Simulation summary

compound, symmetry, case, theory, "layer thickness d (OD = 3, λ = 193 nm) [nm]", film n at 193 nm, optical constant k of the film at 193 nm
TaSnS2, P63/mmc, gap: HSE06, "PBEsol, with independent particles", 47, 1.76, 2.29
FeCsF6, R-3, gap: HSE06, "r2SCAN+U with the gap of HSE06, with independent particles", 90, 2.17, 1.16
La2HPO2, Cmcm, gap: HSE06, "r2SCAN+D4 with the gap of HSE06, with independent particles", 87, 2.61, 1.18
4H-InN, P63mc, gap: HSE06, "r2SCAN, with independent particles", 94, 2.14, 1.12